Computed values

According to r2SCAN, LaCoIn5 in P4/mmm has a mean linear thermal expansivity at 100 K of 14.4 ×10⁻⁶ K⁻¹, a mean linear thermal expansivity at 200 K of 17.1 ×10⁻⁶ K⁻¹, a mean linear thermal expansivity at 300 K of 17.7 ×10⁻⁶ K⁻¹, a mean linear thermal expansivity at 400 K of 18.0 ×10⁻⁶ K⁻¹, a mean linear thermal expansivity at 500 K of 18.2 ×10⁻⁶ K⁻¹ and a mean linear thermal expansivity at 700 K of 18.5 ×10⁻⁶ K⁻¹.
According to r2SCAN and HSE06, CsCrP2S7 in C2 has a largest longitudinal component of the piezoelectric stress tensor in any direction of 0.08 C m⁻², an abs(dh) of 2.3 pC/N, a maximum k_t² of 0.1 %, a largest thin-film piezoelectric coefficient e31,f of 0.23 C m⁻² and a largest energy harvesting figure of merit e31,f²/ε of 0.66 GPa.
At the r2SCAN level, BaAgB3S6 in Cc (remark: signs depend on the cell's orientation) shows an electro-optical coefficient r42 of 0.66 pm/V, an electro-optical coefficient r13 of 0.48 pm/V, an electro-optical coefficient r31 of 0.09 pm/V and an electro-optical coefficient r53 of -0.03 pm/V.
According to HSE06 with spin–orbit coupling, epsilon-Ag2V4O11 in C2/m has a Seebeck coefficient S of the undoped material at 900 K of -520 uV/K.
According to r2SCAN, juangodoyite Na2Cu(CO3)2 in P21/c has a vib. free energy (50 K) of 95 meV/atom, a vib. free energy (100 K) of 93 meV/atom, a vib. free energy (200 K) of 84 meV/atom, a vib. free energy (298 K) of 67 meV/atom, a vib. free energy (600 K) of -15 meV/atom and a vib. free energy (1000 K) of -173 meV/atom.
At the r2SCAN+U level, Cd2FeGeO4 in P1 (at a temperature of 300 K) shows a phononic part of the thermal conductivity for heat flow along the crystallographic a axis of 1.3 W/m·K, a κL along b of 1.3 W/m·K and a κL along c of 1.2 W/m·K.
At the HSE06 with spin–orbit coupling level, positive charge carriers (holes) in layered antiperovskite Li7O2Br3 in I4/mmm shows a thermoelectric power (TEP) at 900 K with doping of 1e+18 per cubic centimetre of 838 uV/K, a thermoelectric power (TEP) at 900 K with doping of 1e+19 per cubic centimetre of 640 uV/K, a thermoelectric power (TEP) at 900 K with doping of 1e+20 per cubic centimetre of 442 uV/K and a thermoelectric power (TEP) at 900 K with doping of 1e+21 per cubic centimetre of 248 uV/K.
At the r2SCAN level, ScCoC2 in P4/nmm shows a root-mean-square displacement of scandium along the c axis at 298 K of 0.062 Å, an rms vibrational amplitude of scandium in a direction perpendicular to c at 298 K of 0.062 Å, a root-mean-square displacement of cobalt along the c axis at 298 K of 0.060 Å, an rms vibrational amplitude of cobalt in a direction perpendicular to c at 298 K of 0.057 Å, a root-mean-square displacement of carbon along the c axis at 298 K of 0.060 Å and an rms vibrational amplitude of carbon in a direction perpendicular to c at 298 K of 0.068 Å.
According to r2SCAN with spin–orbit coupling, CuInGeSe4 in I-4 (remark: The undoped crystal's own electrons and holes change the coefficient by 10 μV/K or more up to 10¹⁸ per cm³ at 900 K, and the second set's often at heavier doping and lower temperature too. Those values hang on the gap, and on giving electrons and holes the same relaxation time. r2SCAN usually makes a gap too narrow. HSE06 gives these bands a gap of 1.64 eV) has an intrinsic a-axis conductivity per unit relaxation time (σa/τ) at T = 600 K of 0.00028 ×10¹⁸ per Ω m s, an intrinsic a-axis conductivity per unit relaxation time (σa/τ) at T = 900 K of 0.015 ×10¹⁸ per Ω m s, an undoped electrical conductivity over relaxation time along the c axis at 600 K of 0.00016 ×10¹⁸ per Ω m s and an undoped electrical conductivity over relaxation time along the c axis at 900 K of 0.0086 ×10¹⁸ per Ω m s.
At the HSE06 with spin–orbit coupling level, electrons in the conduction band of Bi2MgO4 in C2/m shows a (PF/τ)_max (300 K) of 4.0 ×10¹⁰ W/(m K² s), a (PF/τ)_max (600 K) of 13 ×10¹⁰ W/(m K² s) and a (PF/τ)_max (900 K) of 27 ×10¹⁰ W/(m K² s).
At the r2SCAN level, Sn3SbF9 in Pbcm shows a Sn phonon band center of 117 cm^-1, a Sb phonon band center of 155 cm^-1 and a F phonon band center of 238 cm^-1.
According to r2SCAN+rVV10, K2Li2USe4 in C2/m (at a temperature of 300 K) has a median group speed of heat-carrying modes in the direction of best heat conduction of 1.4 km/s and a median relaxation time of heat-carrying phonons along the highest-κ direction of 9.1 ps.
According to r2SCAN, tau-boride Ti3Ni20B6 has an energy of the highest-frequency phonon mode of 71 meV.
At the r2SCAN with spin–orbit coupling level, BaAgAs in P63/mmc (remark: The undoped crystal's own electrons and holes change the coefficient by 10 μV/K or more up to 10¹⁸ per cm³ at 600 K and up to 10¹⁹ at 900 K, and the second set's often at heavier doping and lower temperature too. Those values hang on the gap, and on giving electrons and holes the same relaxation time. r2SCAN usually makes a gap too narrow. HSE06 gives these bands a gap of 0.65 eV) shows an intrinsic a-axis conductivity per unit relaxation time (σa/τ) at T = 300 K of 0.00075 ×10¹⁸ per Ω m s, an intrinsic a-axis conductivity per unit relaxation time (σa/τ) at T = 600 K of 0.12 ×10¹⁸ per Ω m s, an intrinsic a-axis conductivity per unit relaxation time (σa/τ) at T = 900 K of 0.96 ×10¹⁸ per Ω m s, an undoped electrical conductivity over relaxation time along the c axis at 300 K of 0.00012 ×10¹⁸ per Ω m s, an undoped electrical conductivity over relaxation time along the c axis at 600 K of 0.022 ×10¹⁸ per Ω m s and an undoped electrical conductivity over relaxation time along the c axis at 900 K of 0.17 ×10¹⁸ per Ω m s.
At the r2SCAN level, double perovskite Sr2DySbO6 shows a wavenumber ν̃ of the most intense IR line of 352 cm^-1, an infrared intensity IIR of the strongest IR-active phonon of 980 km/mol, an infrared intensity sum of 7693 km/mol and a highest polar LO phonon frequency of 716 cm^-1.
At the r2SCAN level, beta-Sn shows an electron–phonon coupling constant λ of 0.78, a partial λ of the lowest three phonon branches relative to λ_tot of 61 %, a superconducting Tc of 3.3 K, a Tc (anisotropic) of 3.6 K, a Tc^McMillan of 3.6 K and a Tc (Allen-Dynes) of 3.7 K. Experimentally, it has an electron–phonon coupling constant of 0.72 (tunnelling) and a superconducting temperature of 3.722 K (pure bulk).